Computed values

Within r2SCAN, InPd9Y2 (P4/mmm) (remark: metallic, and in good metals electrons carry most of the heat) is found to have a Pugh ratio (K/G) of 2.85, a v_l of 4.52 km s⁻¹, a v_t of 2.21 km s⁻¹, an average acoustic velocity of 2.48 km s⁻¹, a θ_Debye of 289 K and a glass limit of κ_lat of 0.76 W/(m K).